Calculated properties

| Crystal | Space group | System | Theory | Remark | Result |
|---|---|---|---|---|---|
| In2GaAsSb2 | Imm2 | (010) surface, 19.9 Å film | r2SCAN+rVV10 | - | ionization potential 4.66 eV |
| hexagonal HfB2 | - | magnesium-on-hafnium substitution, 12.5% Mg | PBE | - | density of states within about 0.4 eV of the Fermi level 0.127 states/eV per atom |
| MgZn2O3 | Imm2, no. 44 | neutral oxygen vacancy (site 1 of 3), under +1% of biaxial strain in the (100) plane ({110} on the underlying cubic axes), 30-atom cell, from the pure elements | WC | doubtful: it includes the strain energy of another functional's geometry | defect formation energy 3.80 eV |
| NiCuAl | P3m1, no. 156 | neutral aluminum-on-nickel antisite, 27-atom cell, from the pure elements | vdW-DF-C09 | doubtful: it includes the strain energy of another functional's geometry | defect formation energy -0.47 eV |
| Nb3CN2 | Amm2 | neutral N-on-C antisite, 30-atom cell | r²SCAN | - | mean outward shift of the defect site's first shell of neighbours 0.002 Å; largest shift of a host atom 0.011 Å |
| Cs2PbSnI4Br2 | Pmmm, no. 47 | - | SevenNet-l3i5 (machine-learned potential) | doubtful: the cell and its end members may not have kept one structure | energy of mixing from Cs2PbSnBr6 and Cs2PbSnI6 in the P4/mmm structure 14.39 meV/atom |
| MnSe2 | Pa-3 | neutral H interstitial, 24-atom cell | PBEsol | not the ground state | density of states within about 0.4 eV of the Fermi level 0.667 states/eV per atom; spin polarisation near the Fermi level -79.32 %; net spin moment of the cell 7.285 μB; largest spin moment on one atom 1.218 μB |
| TlF-I | P4/nmm, no. 129 | isolated sheet, 2 layers | PBE | - | ionization potential 5.42 eV |
| BiSb5Se3Te6 | Cm, no. 8 | isolated sheet, 1 layer | PBE | - | ionization potential 5.03 eV |
| YGa3Sc6N10 | Pm, no. 6 | - | AM05 | - | mean electron mass 0.40 electron masses |
| monoclinic InGaO3 | C2/m | (100) surface, 12.7 Å film | HSE06@PBE | - | ionization potential 7.94 eV |
| InTe | P6_3/mmc, no. 194 | zinc-on-indium substitution, 1 in 16 | r2SCAN+rVV10 | doubtful: the moment doesn't fit the electron count, so bands are partly filled on this k-mesh | net spin moment of the cell 0.555 μB; largest spin moment on one atom 0.025 μB |
| In3Al2P4As | Cm, no. 8 | neutral aluminum vacancy (site 1 of 2), 30-atom cell, from the pure elements | LDA | doubtful | defect formation energy 4.15 eV |
| WMo2S3Se3 | Cm | sheet, 1 layer | PBE | doubtful | ionization potential 5.40 eV |
| MnS2 | Pa-3 | (001) surface, 5.4 Å film | r²SCAN | doubtful | work function 4.39 eV |
| orthorhombic PdSe2 | Pbca | - | optB88-vdW | - | density of states within about 0.4 eV of the Fermi level 0.585 states/eV per atom |